With optB88-vdW, we obtain for W2Mo5 [C2/m, monoclinic] (-1.5% uniaxial strain along [001], other dimensions held) a density of states within about 0.2 eV of the Fermi level of 0.575 states/eV per atom.